Calculated properties

## AlB₇N₄P₄ [Cm, monoclinic], free-standing 2D crystal, 2 layers
r²SCAN+D4 results
remark: doubtful: the k-mesh, or the interpolation on it, may be too coarse
work function: 5.22 eV

## InSbSe₃, Hg_In center in a sheet, 1 in 4
LDA results
remark: doubtful
work function: 5.59 eV

## Au₃Ag₆In₂, thin (001)-oriented layer, about 10 Å thick (on the ordered crystal's own axes)
HISS results
work function: 4.17 eV

## WTi₂O₆, thin (101̄0)-oriented layer, about 13 Å thick (on the ordered crystal's own axes), with Nb for the outermost Ti
HSE06 results
work function: 3.12 eV